DFT results

| compound | space group | system | method | Seebeck coefficient at 600 K (doping 1e+18 per cm³) [μV/K] | Seebeck coefficient at 600 K (doping 1e+19 per cm³) [μV/K] | Seebeck coefficient at 600 K (doping 1e+20 per cm³) [μV/K] | Seebeck coefficient at 600 K (doping 1e+21 per cm³) [μV/K] |
|---|---|---|---|---|---|---|---|
| BaTa2N4 | Cc | holes | HSE06 + SOC | 739 | 541 | 344 | 154 |